- Ag2 Cu1 Sn9 (No. 12): GGA-PBEsol formation energy 0.06 eV per atom
- Pb1 S1 Se1 Zn1 (No. 160): PET-OMAD-S (machine-learned potential) formation energy -0.48 eV per atom
- ZnAl2GeO6 (P-6m2): r²SCAN formation energy -2.20 eV per atom
- C₈H₇SbS₂ (No. 4): r2SCAN+D3(BJ) formation energy 0.15 eV per atom
- ordered TiSi₀.₅Ge₀.₅ (No. 12): r²SCAN formation energy -0.50 eV per atom
- Ge3 S5 Se1 (No. 146): r2SCAN+rVV10 formation energy -0.32 eV per atom
- Au1 Cu2 Te6 (No. 162): HSE formation energy 0.01 eV per atom
- C4 Nb1 W3 (No. 42): r²SCAN formation energy -0.23 eV per atom
- CaSiCl6 (R-3): r²SCAN formation energy -1.68 eV per atom
- As4 Li2 Mg2 Sr3 (No. 164): HSE formation energy -1.14 eV per atom
- Bi2 Cr1 Ga2 (No. 72): r²SCAN (remark: doubtful: it includes the strain energy of another functional's geometry) formation energy 0.10 eV per atom
- Cu3 Mo1 (No. 194): GGA-PBEsol formation energy 0.34 eV per atom